compound  space group  method  mean distance from P to its 4 nearest neighbours [Å]  mean distance from As to its 4 nearest neighbours [Å]
Al2AsP  #11  DFT (PBE)  2.401  2.466